Computed values

[r2SCAN meta-GGA] PuSc3S4 (space group #166): worst-axis resistivity scaling figure of merit ρ0 × λ = 43.5 ×10⁻¹⁶ Ω m², degree of transport spin polarisation = -56 %
[r2SCAN meta-GGA] Al5Sc4Ba (space group #123): number of electrons in occupied 5p states per Ba atom = 5.9, barycentre of the filled part of the Ba 5p band referenced to the Fermi energy = -14.06 eV, number of electrons in occupied 3d states per Sc atom = 2.0, barycentre of the filled part of the Sc 3d band referenced to the Fermi energy = -1.83 eV, number of electrons in occupied 3p states per Al atom = 2.4, barycentre of the filled part of the Al 3p band referenced to the Fermi energy = -2.44 eV
[r2SCAN+U] FeW3P6O24 (space group #1): electric field gradient Vzz at Fe = -0.79 ×10²¹ V/m², EFG asymmetry parameter η at the Fe site = 0.98
[r2SCAN+U] InWO4 (space group Cmmm): CBM effective mass = 1.50 m_0